{"compound": "Mn₂InGaO₆", "space_group": "R3, No. 146", "method": "HSE06", "max abs(m) in Mn atomic spheres [μB]": 4.10}
{"compound": "CsNaHg2F8", "space_group": "P-1", "method": "HSE06", "max abs(m) in Hg atomic spheres [μB]": 0.35, "max abs(m) in F atomic spheres [μB]": 0.18}
{"compound": "CsMnCl₃·2H₂O", "space_group": "Pcca, No. 54", "method": "HSE06", "max abs(m) in Mn atomic spheres [μB]": 4.29, "lab value": "ordered moment = 4 μB (for Mn, 0 K, neutron diffraction)"}
{"compound": "Ba₂AlWO₆", "space_group": "I4/mmm, No. 139", "method": "HSE06", "max abs(m) in W atomic spheres [μB]": 0.41}
{"compound": "Sr2LaWO6", "space_group": "C2/m", "method": "HSE06", "max abs(m) in W atomic spheres [μB]": 0.41}
{"compound": "Y₃MnO₇", "space_group": "C222₁, No. 20", "method": "HSE06", "max abs(m) in Mn atomic spheres [μB]": 2.62, "max abs(m) in O atomic spheres [μB]": 0.44}
{"compound": "AgCu2SiF8", "space_group": "P-1", "method": "HSE06", "max abs(m) in Cu atomic spheres [μB]": 0.43}
{"compound": "BaCuB₂O₅", "space_group": "C2, No. 5", "method": "HSE06", "max abs(m) in Cu atomic spheres [μB]": 0.75}